Computed values

Formula	Space group	System	Method	Remark	Result
Y2Zn4GaAl3	P-4m2	Cd substituting for Ga, 1 in 4	BLYP	doubtful: it includes the strain energy of another functional's geometry	substitution energy 0.2 eV
Sb3 Sc1 Se4 Te2	Pm, monoclinic	ultrathin sheet, 1 monolayer	HSE06+D3	doubtful	electron affinity 3.6 eV
RbMgBi	P4/nmm	-	HSE06	-	lattice constant a 4.970 Å; lattice constant c 8.764 Å; density 4.890 g/cm³; mean distance to the nearest neighbour 3.259 Å; mean distance from Bi to its 4 nearest neighbours 3.004 Å
intermetallic Ru2PtCuAl2	Cmmm, orthorhombic	-	mBEEF	-	density of states within about 0.2 eV of the Fermi level 0.749 states/eV per atom
intermetallic La3RhAg2In3	P31m, trigonal	-	optB88-vdW	-	density of states within about 0.4 eV of the Fermi level 0.900 states/eV per atom
Zr6PdSn2	P31m	-	LAK	-	density of states within about 0.4 eV of the Fermi level 0.832 states/eV per atom
intermetallic Fe4CoAl	-	slab model of the (110) surface, ~8 Å thick, outermost Al replaced by In	PBEsol	-	net magnetic moment 1.8 μB per atom
Cu1 I1 Mg1 P1	Pmm2, orthorhombic	-	r2SCAN	-	density of states within about 0.4 eV of the Fermi level 0.460 states/eV per atom
Mg2TeS	Cm	-	GW (G₀W₀@r2SCAN)	-	theoretical band gap 3.5 eV
Fr2AgAuCl6 (francium silver gold chloride)	I4/mmm, tetragonal	(100) surface, 14.5 Å thick	SCAN+rVV10	doubtful: it includes the strain energy of another functional's geometry	surface energy 0.2 J/m²
Hf4AuS8	F-43m	-	PBEsol	-	formation energy -1.4 eV per atom
GaAl4BN6	P3	C substituting for N (site 1 of 4), 1 in 18	rSCAN	doubtful: it includes the strain energy of another functional's geometry	substitution energy 5.0 eV
LaBiO3 (lanthanum bismuth oxide)	R-3, rhombohedral	(10-11) surface, 10.2 Å thick	SevenNet-l3i5 (machine-learned potential)	-	surface energy 0.6 J/m²
La2PdCuO6 (lanthanum palladium copper oxide)	-	slab model of the (11-20) surface, approximately 8 Å thick	HSE06	doubtful	electron affinity 5.5 eV
Ga4AlAs5 (gallium aluminum arsenide)	Cm, monoclinic	(010) surface, 6.0 Å thick	r2SCAN+D3(BJ)	doubtful: it includes the strain energy of another functional's geometry	surface energy 0.9 J/m²
Si2C	I41/amd	N substituting for C, 1 in 10	HSE06	-	substitution energy 0.4 eV